1. Ag2TlAsS4 in I222, (010) surface, 10.1 Å film: v2-sregTM E_vac − E_CBM 4.1 eV
2. YNi2Al2(100) surface in I4/mmm, 5.9-Å-thick slab: HSE12s+SOC (remark: doubtful: it includes the strain energy of another functional's geometry) surface energy 1.5 J m-2
3. SrAu2Zn2(100) surface in P4/nmm, 9.0-Å-thick slab: GAM (remark: doubtful: the k-mesh, or the interpolation on it, may be too coarse) density of states within about 0.2 eV of the Fermi energy 0.445 states/eV per atom
4. MgHg3S3Se in R3m: HISS+SOC calculated band-gap energy 0.7 eV
5. ScNiCu(100) surface in Cmcm, 3.9-Å-thick slab: DFT-PBEsol E_vac − EF 4.0 eV
6. TaGeTe4 in Cmc2_1, 2D slab, 1 ML: rVV10 (remark: doubtful) density of states within about 0.2 eV of the Fermi energy 0.481 states/eV per atom
7. SrPbZr3O8 in Cm: MACE-MPA-0 (machine-learned potential) transverse acoustic velocity vT in polycrystalline form 2.463 km s⁻¹, Debye temperature (elastic) 325.7 K
8. Cu2AlBS4 in C2: rMS-RPBEl strong optical absorption onset E_onset at 10 μm⁻¹ 3.102 eV, reflectance at 589 nm 23.63 %, index of refraction n for 589 nm light 2.892, extinction coefficient at 589 nm 0.002, index of refraction n for 193 nm light 2.757, extinction coefficient at 193 nm 1.233